Computed values

| formula | symmetry | case | method | result |
|---|---|---|---|---|
| GeSn$_9$ | R3m, rhombohedral | (0001) biaxial strain, ε = +1.5% | DFT (PBEsol) | lowest optical phonon frequency at Γ (imaginary shown as negative) 25.32 cm⁻¹ |
| TaC | Cmcm | - | HSE06 hybrid DFT | lowest optical phonon frequency at Γ (imaginary shown as negative) 149.4 cm⁻¹ |
| Ti6Al2C | Fm-3m | - | MACE-MPA-0 (machine-learned potential) | lowest optical phonon frequency at Γ (imaginary shown as negative) 127.0 cm⁻¹ |
| NaRhTe$_2$ | R$\bar{3}$m, rhombohedral | - | DFT (PBEsol) | lowest optical phonon frequency at Γ (imaginary shown as negative) 92.28 cm⁻¹ |
| calcium monotelluride | P6$_3$/mmc, hexagonal | at 1.5 GPa, starting from the wurtzite structure | r2SCAN meta-GGA | lowest optical phonon frequency at Γ (imaginary shown as negative) 58.35 cm⁻¹; average high-frequency dielectric constant 4.641; polarization-averaged long-wavelength refractive index 2.154; Δn (n$_e$ − n$_o$) 0.221 |
| MgAg2SiTe4 | I-42m | -3% biaxial strain in the (100) plane | HSE06 hybrid DFT | lowest optical phonon frequency at Γ (imaginary shown as negative) 31.56 cm⁻¹ |
| wurtzite-derived Zn$_2$PN$_3$ | - | +2% strain applied along the [100] axis | DFT (PBEsol) | lowest optical phonon frequency at Γ (imaginary shown as negative) 127.1 cm⁻¹; average high-frequency dielectric constant 5.477; polarization-averaged long-wavelength refractive index 2.340 |
| CoNi$_2$Cu | P4/mmm, tetragonal | fixed CoPt$_2$Cu cell | optPBE-vdW | lowest optical phonon frequency at Γ (imaginary shown as negative) 82.23 cm⁻¹ |